| Compound | Space group | Functional | Superconducting temperature by anisotropic Eliashberg theory [K] | expt. |
|---|---|---|---|---|
| CdZr | #129 | anisotropic Eliashberg theory in PBEsol | 2.1 | - |
| BeTc₂ | #140 | anisotropic Eliashberg theory in PBEsol | 1.7 | - |
| CdMg₃Ba₂ | #166 | anisotropic Eliashberg theory in PBEsol | 3.8 | - |
| Li2CuSi2 | I41/amd | anisotropic Eliashberg theory in PBEsol | 0.0 | - |
| scandium monotelluride (ScTe) | #129 | anisotropic Eliashberg theory in PBEsol | 0.4 | - |
| GaLa₃O | #221 | anisotropic Eliashberg theory in PBEsol | 0.2 | - |
| RaNa₂ | #194 | anisotropic Eliashberg theory in PBEsol | 0.0 | - |
| fluorite-type Ga₂Pt | #225 | anisotropic Eliashberg theory in PBEsol | 1.9 | superconducting temperature 1.8 K (CaF2 type) |